crystal  space group  system  theory  remark  result
ordered Hf0.5Ti0.5SSe  Pm  -  PBE+D3(BJ)  -  average DOS within approximately ±0.4 eV of the Fermi level 0.195 states/eV per atom
LaBC  I4mm  Ca_La center, site fraction 1/8  BLYP  -  average DOS within approximately ±0.4 eV of the Fermi level 0.410 states/eV per atom
GaTa2C MAX phase  P6_3/mmc  N_C center, site fraction 1/8  DFT (PBE)  -  average DOS within approximately ±0.4 eV of the Fermi level 0.361 states/eV per atom
Hf3ZrN4  Pm-3m  C substituting for N (next to 6 Hf), 12.5% C  DFT (PBE)  -  average DOS within approximately ±0.4 eV of the Fermi level 0.300 states/eV per atom
Al2CuIr  Pmmm  Si_Al center, 6.25% Si doping, -3% biaxial strain in the (100) plane  DFT (PBE)  -  average DOS within approximately ±0.4 eV of the Fermi level 0.337 states/eV per atom
PbHCl  P6_3/mmc  neutral Va_H center, 24-atom simulation cell  vdW-DF-C09  -  average DOS within approximately ±0.4 eV of the Fermi level 0.155 states/eV per atom
CrZrHfN3  P3m1  Mo_Cr center, site fraction 1/6  DFT (PBE)  -  average DOS within approximately ±0.4 eV of the Fermi level 0.319 states/eV per atom; spin polarization near the Fermi level -3.88 %; M_tot per cell 0.752 Bohr magnetons; max. atomic spin moment m_s 2.018 Bohr magnetons
ordered Ba0.5Sr0.5RuO3  Amm2  neutral Ru_i center, 30-atom simulation cell  DFT (PBEsol)  -  average DOS within approximately ±0.4 eV of the Fermi level 0.437 states/eV per atom
TiCu6Ga  P4/mmm  Li substituting for Ga, 1 in 4  DFT (PBE)  -  average DOS within approximately ±0.4 eV of the Fermi level 0.665 states/eV per atom
Hf2Zr2NbC3N2  Imm2  -  DFT (PBEsol)  -  average DOS within approximately ±0.4 eV of the Fermi level 0.278 states/eV per atom; mixing enthalpy with respect to Imm2 Hf4NbC3N2 and Imm2 Zr4NbC3N2 0.143 meV/atom
rock salt titanium carbide  Fm-3m  -  DFT (r2SCAN)  -  average DOS within approximately ±0.4 eV of the Fermi level 0.134 states/eV per atom
ReSnS3Se  P3m1  -  SCAN  -  average DOS within approximately ±0.4 eV of the Fermi level 0.375 states/eV per atom
Mo3Mg2O8  P6_3mc  neutral Va_O center (next to 2 Mg and 2 Mo), 26-atom simulation cell  DFT (PBEsol)  doubtful: the average over energy may be far from the value at the Fermi level itself, and can even change the other way  average DOS within approximately ±0.4 eV of the Fermi level 0.165 states/eV per atom
HfTi3CN3  R3m  Zr_Hf center, site fraction 1/4  r2SCAN+SOC  -  average DOS within approximately ±0.4 eV of the Fermi level 0.346 states/eV per atom
Sn2Si3Ge5  Cm  -  DFT (PBEsol)  -  average DOS within approximately ±0.4 eV of the Fermi level 0.100 states/eV per atom
SnCSi6  R3m  neutral Va_Sn center, 32-atom simulation cell  SCAN  -  average DOS within approximately ±0.4 eV of the Fermi level 0.213 states/eV per atom
bcc indium  -  -  DFT (PBE)  -  average DOS within approximately ±0.4 eV of the Fermi level 0.497 states/eV per atom; elastic stiffness constant C11 33.11 GPa; elastic stiffness constant C12 35.10 GPa; elastic stiffness constant C44 8.45 GPa
Al12Nb  Im-3  neutral Va_Al center, 26-atom simulation cell  DFT (PBEsol)  -  average DOS within approximately ±0.4 eV of the Fermi level 0.496 states/eV per atom
chromium nitride  I4/mmm  C_N center, site fraction 1/16  vdW-DF  doubtful  average DOS within approximately ±0.4 eV of the Fermi level 0.519 states/eV per atom; spin polarization near the Fermi level -8.10 %
ZrSeTe  P-3m1  Cl_Se center, site fraction 1/8  PBE+D3(BJ)  -  average DOS within approximately ±0.4 eV of the Fermi level 0.309 states/eV per atom
anti-ThCr2Si2-type BiLa2O2  -  Ba_La center, site fraction 1/10  DFT (PBEsol)  doubtful  average DOS within approximately ±0.4 eV of the Fermi level 0.172 states/eV per atom
Sn2S3Te  Ima2  neutral S vacancy (site 2 of 2), 24-atom cell  DFT (r2SCAN)  doubtful: the average over energy may be far from the value at the Fermi level itself, and can even change the other way  average DOS within approximately ±0.4 eV of the Fermi level 0.121 states/eV per atom
WTaS3Se  P3m1  -  DFT (LDA)  -  average DOS within approximately ±0.4 eV of the Fermi level 0.349 states/eV per atom
ordered W0.5Mo0.5N  P3m1  Ta_Mo center (site 1 of 2), 25% Ta doping  DFT (PBEsol)  -  average DOS within approximately ±0.4 eV of the Fermi level 0.339 states/eV per atom